Calculated properties

Task: estimate the optB88-vdW//r2SCAN+rVV10 result for H2 adsorbed on a full inhibitor layer of N,N-dimethylaniline (bound by PhNMe2 → C8H10N* + ½ H2; 1.9 per nm²) on pristine Ru(0001) (lateral cell area: 1.57 nm²) (remark: r2SCAN+rVV10 missed its lab check on layers' densities and losses).
Answer: molecular E_ads, negative for exothermic adsorption -0.12 eV